Computed values

With DFT-PBE, we obtain for ScYSi<sub>2</sub>O<sub>7</sub> [C2] a formation enthalpy of -3.2 eV atom⁻¹.

With DFT-PBE, we obtain for DyNi4P12 [Im-3] a formation enthalpy of -0.4 eV atom⁻¹.

Calculations on ZrSi [Fm-3m] with DFT-PBE yield a formation enthalpy of -0.7 eV atom⁻¹. In experiments on ZrSi (phase not stated), the formation enthalpy is -35.4 kcal/mol (298 K).

With DFT-r2SCAN, we obtain for VSnS<sub>4</sub> [P-3m1] (remark: doubtful: it includes the strain energy of another functional's geometry) a formation enthalpy of -0.7 eV atom⁻¹.